{"formula": "Nb2N", "sg": "P-31m", "case": "W in solid solution, element-rich limits at μi = μi(pure element) or where a vacancy formation energy reaches zero, other compounds neglected", "xc": "DFT (r2SCAN)", "remark": "this method missed its lab check", "equilibrium activation energy of diffusion by Nb vacancies, from its most stable site (Nb-rich) [eV]": 6.34, "equilibrium activation energy of diffusion by Nb vacancies, from its most stable site (N-rich) [eV]": 4.76}